DFT results

PBEsol predicts that Ta₂Si (#140) (+2.4% equibiaxial strain in (110)) (remark: without LO-TO splitting) has a highest optical phonon frequency at Γ of 419 1/cm. r²SCAN gives KLaTi2O6 (C2/m) (remark: without LO-TO splitting) a highest optical phonon frequency at Γ of 834 1/cm. PET-OMat-S (machine-learned potential) predicts that Cd₃SnTe₄ (#121) (remark: without LO-TO splitting) has a highest optical phonon frequency at Γ of 132 1/cm. r²SCAN predicts that ordered CdSe₀.₃₇₅Te₀.₆₂₅ (#156) (remark: without LO-TO splitting) has a highest optical phonon frequency at Γ of 191 1/cm.